{"formula": "antipolar orthorhombic (Pbca) ZrO2 with Sc on 12.5% of the cation sites and compensating vacancies on 3.12% of the O sites", "case": "clamped to the polar phase's (111) plane at -2% biaxial strain, in its own lowest orientation, one quasi-random Zr28Sc4O62 cell", "xc": "r2SCAN+rVV10", "effective coordination of Sc atoms": 6.4, "mean bond length at Sc sites [angstrom]": 2.127, "effective coordination of Zr atoms": 6.6, "mean bond length at Zr sites [angstrom]": 2.128, "effective coordination of O atoms": 3.4, "mean bond length at O sites [angstrom]": 2.129}